Calculated properties

InGaBAs₃ (112̄0) in P3m1, no. 156, 3.9-Å-thick slab
functional: GGA-PBEsol
nearest-neighbor distance averaged over all atoms: 2.242 angstrom
film thickness (nucleus to nucleus): 2.990 angstrom
shortest nearest-neighbor distance: 1.982 angstrom

W₂S₃Se in P3m1, no. 156, neutral Se vacancy, 24-atom simulation cell
functional: PBE+D3(BJ)
average displacement of first-nearest-neighbor atoms away from the defect site: -0.064 angstrom
maximum change in position of a host atom: 0.081 angstrom

Cu₂Al₅ (010) in P1̄, no. 2, 11.3-Å-thick slab
functional: DFT-LDA
density of states N(E) averaged over approximately EF ± 0.2 eV: 0.358 states/eV per atom

rocksalt CeP, O on the P site, 1-in-16 replacement
functional: GGA-PBEsol
unit-cell edge length a: 5.668 angstrom
avg. dopant–NN distance (6 neighbors): 2.703 angstrom
atomic volume change ΔΩ/Ω0: -2.270 %